Simulation summary

We ran r²SCAN on AcRhSbO6 (space group P-31c) and found that its main component Vzz of the EFG tensor at Rh is -19.4 ×10²¹ V/m², its η of the EFG at Rh is 0.17, its main component Vzz of the EFG tensor at Ac is -26.9 ×10²¹ V/m², its η of the EFG at Ac is 0.43, its main component Vzz of the EFG tensor at Sb is 7.60 ×10²¹ V/m² and its η of the EFG at Sb is 0.16.

When ScPt2ZnGa2 (space group P-3m1) is calculated with r²SCAN, the main component Vzz of the EFG tensor at Pt is 22.3 ×10²¹ V/m² and the η of the EFG at Pt is 0.00.